Simulation summary

At the r²SCAN+U level, the (100) surface of GaMoO4 (space group I41md) (ending in O over GaMoO2) shows a specific surface energy of 0.76 J/m2.

At the r²SCAN level, RhF$_3$(10$\bar{1}$1) (space group R$\bar{3}$c) (outermost layer a half-occupied layer of Rh, subsurface F) shows a specific surface energy of 1.29 J/m2.

At the r²SCAN level, double perovskite Ba$_2$CaOsO$_6$(111) (outermost layer a half-occupied layer of Ca, subsurface Ba) shows a specific surface energy of 1.13 J/m2.

At the r²SCAN level, ordered ZrSb$_{0.5}$P$_{0.5}$(10$\bar{1}$0) (space group P6$_3$/mmc) (outermost layer Sb (out of Zr$_2$Sb), subsurface 2 Zr (out of Zr$_2$Sb) and 2 P) shows a specific surface energy of 1.24 J/m2.

According to r²SCAN, LaPS(001) (space group Pnma) (outermost layer S, subsurface S and La) has a specific surface energy of 0.52 J/m2.

At the r²SCAN level, HfTi$_2$Pt$_4$Sb$_4$(101) (space group I$\bar{4}$2m) (outermost layer a half-occupied layer of Sb, subsurface Pt) shows a specific surface energy of 1.41 J/m2.

At the r²SCAN+rVV10 level, the (100) surface of Bi3InSn2Se8 (space group C2/m) (ending in Sn over 2 Se) shows a specific surface energy of 0.38 J/m2.

According to r²SCAN, BaSr$_2$AlO$_4$F(112) (space group I4/mcm) (outermost layer a half-occupied layer of Al$_2$F$_2$, subsurface O) has a specific surface energy of 1.09 J/m2.

At the r²SCAN level, Zn$_3$InAlO$_6$(11$\bar{2}$0) (space group R3m) (outermost layer Zn$_3$InAlO$_6$, subsurface Zn$_3$InAlO$_6$) shows a specific surface energy of 1.21 J/m2.

At the r²SCAN level, RhSbO$_4$(100) (space group I4$_1$md) (outermost layer O, subsurface RhSbO$_2$) shows a specific surface energy of 1.38 J/m2.

At the r²SCAN level, Mg$_4$PdAu$_3$(0001) (space group R$\bar{3}$m) (outermost layer a half-occupied layer of Au, subsurface Mg, Au and Mg) shows a specific surface energy of 1.02 J/m2.

According to r²SCAN, Y$_{11}$Sn$_{10}$(110) (space group I4/mmm) (outermost layer a half-occupied layer of Sn, subsurface 2 Sn and YSn$_2$) has a specific surface energy of 1.00 J/m2.